Computed values

r2SCAN+rVV10//rev-vdW-DF2 gives H2* + Cl* → HCl* + H* on RuAl (100), Al-terminated surface (remark: the same calculation in rev-vdW-DF2 missed its lab check; probably too high; only an estimate, as no saddle converged; the top lies below the separated reactants or products) an E_act vs. separately adsorbed reactants of 1.43 eV. r2SCAN+rVV10 predicts that one N2 molecule in organosilicate glass (SiCOH) with one methyl group to each Si (modelled as Si22C22O33H66) (at one cell's lowest site, centred 2.39 Å from the nearest atom of the undisturbed glass, closest contact N to H 2.76 Å, at rest) (remark: the glass is a bond-switching model) has a highest harmonic vibrational wavenumber of the guest in the rigid glass of 2500 cm-1, a harmonic vibrational frequency of the guest's 2nd highest mode with the glass atoms frozen of 110 cm-1, a 3rd highest harmonic eigenfrequency of the guest with the glass immobilised of 100 cm-1, a 4th largest harmonic wavenumber of the guest species with the host immobilized of 90 cm-1, a 5th largest harmonic wavenumber of the guest species with the host immobilized of 70 cm-1 and a 6th largest harmonic wavenumber of the guest species with the host immobilized of 50 cm-1. r2SCAN ΔSCF gives N_Si-Zn_Si in diamond cubic Si (charge -1, atom: Si with 3 Si at 2.32 to 2.36 Å and 1 Zn at 2.34 Å, 2.3 Å from the defect) (remark: such values missed their lab check; one k-point can split like atoms by about 0.3 eV; the frozen core may make Si's shifts 10 to 20% too large) a ΔBE(Si 2p) vs. defect-free bulk of -0.96 eV, a Si 2p initial-state CLS vs. defect-free bulk of -0.94 eV and a screening contribution to the Si 2p binding-energy shift with respect to the pristine crystal of -0.02 eV. ωB97M-V/SMD//B3LYP-D4 predicts that the first transition state in the aqueous cleavage of the In-N bond of In(OH)2(H2O)-NHIn(OH)2(H2O) (a cluster model of InN) by F⁻ (3 further explicit waters, etchant at 1 mol/L, a path on which the metal first binds the new group; at this point: In-F forms) has a Wiberg index of the scissile In–N bond to the leaving group of 0.50, a charge of the central In in Knizia's intrinsic atomic orbital scheme of 1.58 e, an IAO partial charge of the leaving nitrogen atom of -1.01 e and a Wiberg bond order (WBO) of the forming indium–fluorine bond of 0.08. PBEsol gives the band of the rock of CH3 bonded to Si (mixed with the wag of SiH2 bonded to C and Ge; 2 modes per cell) at the reacting site after the step SiH3CH3(g) → SiH2CH3* + H* (at two bonded surface atoms (bare Ge and bare Ge)) on otherwise H-passivated (110) surface of Ge (computational cell 1.4 nm² in area) (remark: not checked against measurements; the product may have lower forms) a per-cell infrared absorption intensity for light polarized normal to the surface of 86 km/mol. r2SCAN+rVV10 predicts that amorphous HfO2 with 6.7 F per nm², with adsorbed AlCl3 (non-dissociative adsorption, θ = 0.84 nm⁻²) (remark: one small patch, and a learned potential made the glass; the surface is metastable, as it has a lower form) has a surface deformation energy of 0.99 eV, a ΔE_def of the adsorbate of 0.50 eV, a ΔE_int of the deformed adsorbate and slab of -3.83 eV, a non-local van der Waals contribution to the adsorption energy of -0.41 eV, a change in zero-point energy upon adsorption of 0.04 eV and a highest adsorbate harmonic frequency of 667 cm-1. r2SCAN predicts that C_O-C_Si in low quartz (SiO2) (charge +1, C1 symmetry, local vibrational mode: the 2nd highest of 3, shared by the defect's C and C) (remark: its lab check passed, but had no case like this) has a harmonic wavenumber ν̃ of 1470 cm-1 and a harmonic wavenumber for ¹²C → ¹³C isotopic substitution at both C sites of the defect of 1433 cm-1. harmonic transition-state theory on rev-vdW-DF2 gives SiH2Br* → SiHBr* + H* on the Mo/Si-terminated (110) surface of tetragonal MoSi2 (remark: this method missed its lab check on barriers; a lower path, on which other bonds change too, may exist; further bonds break past the saddle) a log10 k_fwd (s⁻¹) at 200 °C of 7.7, a log10 k_fwd (s⁻¹) at 300 °C of 8.6, a log10 k_fwd (s⁻¹) at 400 °C of 9.1 and a log10 of the reverse reaction rate per site in s⁻¹ at unit coverages and 300 °C of 8.3. transition-state theory on rev-vdW-DF2 with r2SCAN+rVV10's prefactor gives a single Rh atom adsorbed on clean InP(110) (remark: the same calculation in r2SCAN+rVV10 missed its lab check on barriers; it lies within the top layers, so is no ordinary adatom) a jump rate per path in the next-easiest direction after the easiest at 25 °C of 2.3e-13 s⁻¹, a jump rate per path in the next-easiest direction after the easiest at 100 °C of 2.4e-08 s⁻¹, a jump rate per path in the next-easiest direction after the easiest at 250 °C of 0.012 s⁻¹ and a jump rate per path in the next-easiest direction after the easiest at 400 °C of 18 s⁻¹. r2SCAN predicts that the 10 O atoms (those within 4 Å of the defect) at interstitial H (charge -1; as H on metal; nearest metals In at 1.8 Å, In at 2.0 Å, In at 2.8 Å, In at 3.2 Å and In at 3.3 Å) in a-In2O3 (remark: not checked against measurements; a learned potential made the glass; usually not the lowest form at this charge; without the cell's charged background, about 0.2 eV higher per unit of positive charge) has an average defect-induced change in the initial-state O 1s binding energy of the same atoms of -0.15 eV. LDA predicts that polar orthorhombic Hf0.5Zr0.5O2 with Sn substituting for 6.25% of the cations (zero stress, one Hf15Zr15Sn2O64 special quasirandom structure (SQS)) (remark: not checked against measurements) has a mean optical dielectric constant of 5.32. r2SCAN predicts that titanium segregated at the Mo(110)∥TiN(001) coincidence interface (A = 0.84 nm² per solute, coincidence lattice of 12:10 surface meshes, azimuthal rotation 26.2°, TiN strained by -1.9% and -4.1%) (remark: not checked against measurements; an idealized interface, with no sites tried inside the TiN) has a segregation energy at the most stable site, relative to a substitutional site in bulk Mo (negative = favorable segregation) of -0.09 eV. r2SCAN+rVV10 gives the reaction Cl(g) → Cl(surface) on clean Al(111) surface after uptake of 4.8 Cl atoms/nm² (periodic surface cell, 0.83 nm² in area) (remark: this method missed its lab check; a rebuilt layer, which a real surface needn't reach) a mean energy change of the reaction on going from zero to this coverage of -3.58 eV. rev-vdW-DF2//r2SCAN+rVV10 gives the reaction H(g) → H(surface) on clean Ni(110) surface after uptake of 2.9 H atoms/nm² (periodic surface cell, 0.68 nm² in area) (remark: r2SCAN+rVV10 missed its lab check; its electronic state is in doubt) a mean energy change of the reaction on going from zero to this coverage of -2.84 eV. PBE0-D3(BJ) predicts that the gas-phase reaction SeCl(NCO) → SeCl + NCO has a Se-N internuclear distance to the outgoing ligand in the undissociated reactant of 1.815 Å, a total Wiberg-Mayer bond index to the leaving ligand of 0.89, a relaxed force constant of the bond that breaks of 237 N/m, a Bader charge of the leaving ligand in the reactant of -0.47 e and a bond snapping energy (electronic, unrelaxed fragments) of 265 kJ/mol. a collision-limit estimate on PBE0-D3(BJ) gives the gas-phase reaction PbEt → Pb + Et (remark: not checked against measurements; spin-orbit coupling is treated only roughly) a log10 k_∞ (s⁻¹), upper bound, 200 °C of 2.7, a log10 k_∞ (s⁻¹), upper bound, 300 °C of 5.0 and a log10 k_∞ (s⁻¹), upper bound, 400 °C of 6.6. r2SCAN+rVV10 gives a free film of θ (C2/m) Al2O3 (with water at a chemical potential of -1.0 eV from a free molecule's energy at 0 K, from bulk and surface energies alone) (remark: this method missed its lab check; rough under about 2 nm) a thickness below which it is more stable than the α (corundum, R-3c) phase (at that phase's density) of 0.97 nm. DD-RSH-CAM predicts that a Re_Ga center in beta-Ga2O3 (C2/m, #12) (4i Wyckoff site, 6 O neighbours, mean distance 2.00 Å) (remark: a further charge may be stable; the carriers may be the host's own; a charge may not be stable) has a highest stable charge state of 4 e. HSE06 on r2SCAN+rVV10 geometries predicts that Hf0.5Zr0.5O2 in the tetragonal P42/nmc structure with Gd replacing 6.25% of the cations, charge-balanced by vacancies on 1.56% of the O sites (film constrained in plane to the (001) net of the polar phase, biaxially strained by -2%, own lowest-energy orientation, alloy modeled by one Hf15Zr15Gd2O63 SQS) (remark: not checked against measurements; 4f levels left out) has a computed energy gap (counting any defect levels) of 5.68 eV. ωB97M-V/SMD//B3LYP-D4 predicts that the first transition state in the aqueous cleavage of the Ge-Si bond of GeH(SiH3)(OH)-SiH3 (a cluster model of SiGe) by HF (3 further explicit waters, etchant at 1 mol/L, associative path; at this point: Ge-F forms and 4 H transfers) has a Wiberg index of the scissile Ge–Si bond to the leaving group of 0.97, a charge of the central Ge in Knizia's intrinsic atomic orbital scheme of 0.50 e, an IAO partial charge of the leaving silicon atom of 0.44 e and a Wiberg bond order (WBO) of the forming germanium–fluorine bond of 0.22. transition-state theory on RPBE-D3(0) on r2SCAN+rVV10 geometries gives one Xe atom on free-standing monolayer h-BN with a six-atom hole (one ring) whose 6 rim atoms each carry one H (remark: not checked against measurements; rough, by a factor of ten or more; no tunnelling) a log10(k/s⁻¹) for crossing the permeation barrier, per pore, from the gas at 1 bar and 25 °C of -37.5 and a log10(k/s⁻¹) for crossing the permeation barrier, per pore, from the gas at 1 bar and 400 °C of -13.4. r2SCAN+rVV10 gives the reaction SiH2(g) → SiH2* (addition to dangling bonds; the Si atom bridges the two sites) at two neighbouring atoms of a step's edge (bare C and bare C) on otherwise H-covered 4H-SiC(0001) with bilayer steps (2.62 nm² cell) (remark: not checked against measurements; a structure isn't fully relaxed; one of the step's bonds has already formed) a precursor-state adsorption energy before reaction (negative = bound) of -3.73 eV. HSE06 on r2SCAN geometries gives an O atom (bonded to 1 In and 2 Ga; 3.91 Å from the defect) at interstitial H (charge -1; as a hydroxyl; nearest metals Zn at 2.5 Å, In at 2.6 Å, Zn at 2.6 Å, In at 3.0 Å and Zn at 3.0 Å) in reduced-density amorphous InGaZnO4 (ρ = 4.75 g cm⁻³) (remark: such values missed their lab check; a learned potential made the glass; it may ionize in a larger cell; metals trap two of the electrons, and in HSE06 such forms are almost never as stable as charge +1) an oxygen-17 quadrupolar coupling C_Q of 5.47 MHz. rev-vdW-DF2 gives the surface dissociation step SiH2F2* + * → SiH2F* + F* on Ni/Si-terminated NiSi(111) (remark: not checked against measurements) a ΔE_r (each adsorbed species calculated separately) of -0.99 eV. PBEsol gives the step along [010] on the (100) surface of Mo (Im-3m) (unreconstructed, one layer high, from the vicinal (701) surface with terraces 10.9 Å wide) (remark: rough, as it depends on the slab's thickness; such dipoles came out smaller than the few measured ones) a step dipole per period along the edge (positive values lower the work function) of 0.021 D. r2SCAN+rVV10//rev-vdW-DF2 predicts that an adlayer of CN on Si-terminated ZrSi2(021) (axes c < a < b) (0.92 nm² cell) (remark: not checked against measurements; the surface itself rearranges; may be far too high, as forms that rebuild the surface were set aside) has a ΔE_f per adsorbate at θ = 15.3 nm⁻² (ref. CH4(g), NH3(g), H2(g)) of 2.64 eV. HSE06 on r2SCAN geometries predicts that an O atom (bonded to 2 In, 1 Ga and 1 Zn at 1.88 to 2.58 Å) in a-InGaZnO (In:Ga:Zn = 3:2:1) (pristine structure from quench run 1) (remark: such values missed their lab check; a learned potential made the glass; the sign means little, as η is near 1) has an oxygen-17 quadrupolar coupling C_Q of 2.65 MHz. r2SCAN+rVV10//rev-vdW-DF2 gives solid Ga(C7H9N)Cl2H (C7H9N has SMILES Cc1cncc(C)c1) (molecular crystal, space group P21/c, 4 formula units per primitive cell) (remark: the same calculation in rev-vdW-DF2 missed its lab check on differences between like compounds; melting and decomposition are ignored) a decadic logarithm of the saturation pressure p_sat in Pa at 25 °C of -4.0, a decadic logarithm of the saturation pressure p_sat in Pa at 100 °C of 0.1, a decadic logarithm of the saturation pressure p_sat in Pa at 150 °C of 2.1, a decadic logarithm of the saturation pressure p_sat in Pa at 200 °C of 3.6 and an equilibrium sublimation temperature at p = 1 Torr of 425 K. LAK ΔSCF on r2SCAN geometries gives a Zn atom (neighbours O at 1.89, 1.90, 2.02 and 2.02 Å; nearest metal Ga at 2.88 Å; 2.48 Å from the defect) at interstitial H (charge +1; as a hydroxyl; nearest metals Zn at 2.5 Å, Zn at 2.5 Å, In at 2.7 Å, Zn at 2.7 Å and In at 3.0 Å) in amorphous In-Ga-Zn oxide (In:Ga:Zn = 2:1:3) (remark: not checked against measurements; a learned potential made the glass; without the cell's charged background, about 0.2 eV higher per unit of positive charge) a ΔBE(Zn 2p) relative to the Zn mean in the defect-free film of 0.30 eV. PBEsol on rescaled r2SCAN geometries gives an unsupported nanowire of diameter 0.44 nm with its axis along [111], made of ZrN (Fm-3m, #225) (Zr5N5 per period, 10 atoms in total) (remark: not checked against measurements) an energy ΔE above the bulk crystalline phase (T = 0 K) of 1.982 eV per atom and an excess energy normalized by the nominal surface area at 0 K of 2.94 J/m2. r2SCAN predicts that wurtzite GaN with Sc on 16.7% of the cation sites, with the dopants filling whole columns along c (stress-free, Ga40Sc8N48 cell, lowest unconstrained path found for polarization reversal in 48 formula units) (remark: not checked against measurements) has a switching barrier E_b of 96.0 meV per formula unit. a collision-limit estimate on ωB97M(2)//PBE0-D3(BJ) gives the gas-phase reaction AuMe3(NMe3) → AuMe3 + NMe3 (remark: not checked against measurements) a log10 k_∞ (s⁻¹), upper bound, 200 °C of 4.8, a log10 k_∞ (s⁻¹), upper bound, 300 °C of 7.2 and a log10 k_∞ (s⁻¹), upper bound, 400 °C of 8.8.